Compound; System; Functional; Remark; Result
amorphous oxide of In and Zn in the atomic ratio 1:5; 12 In atoms, quenched sample no. 6, free of defects; DFT (r2SCAN); "such values missed their lab check, which had only other elements; a learned potential made the glass"; "mean size of the quadrupole coupling C_Q of ¹¹⁵In (over all) 195 MHz; mean size of the quadrupole coupling C_Q of ¹¹⁵In (over the 5 bonded to 5 O) 185 MHz; mean size of the quadrupole coupling C_Q of ¹¹⁵In (over the 6 bonded to 6 O) 193 MHz"
SiHCl2 adsorbed on Si-terminated IrSi(011) (axes b < a < c) precovered with 2.5 CH2CHCH2 per nm²; surface cell area 1.57 nm²; optB88-vdW//rev-vdW-DF2; "the same calculation in rev-vdW-DF2 missed its lab check on clean surfaces; an adsorbed state may be short-lived"; change in adsorption energy from the clean surface (positive if weaker) 0.39 eV
hydroxylated monoclinic HfO2(-111), with 2.3 terminal OH and 2.3 bridging OH per nm²; reaction O-H* + InCp → O-In* + CpH (first ligand exchange), 1.31 nm² cell; HSE06-D3(BJ)//r²SCAN+rVV10; not checked against measurements; "adsorption energy before reaction (negative if bound) -0.93 eV; reaction energy (from the separated reactants to the separated products, at the best site found) -0.17 eV"
Mo solute at the Rh(111)∥bcc-Ta(110) CSL interface; one impurity atom per 0.75 nm², near-coincidence match of 6:5 surface cells, in-plane rotation 19.5°, misfit accommodated by straining the tantalum -0.4% and -2.4%; RPBE; "the same calculation in r2SCAN missed its lab check; an idealized interface, with no sites tried inside the Ta; the conductor would break within itself first"; Rice-Wang change in the work of separation per solute atom (negative if embrittling) (solute on the Ta fracture surface) 1.96 eV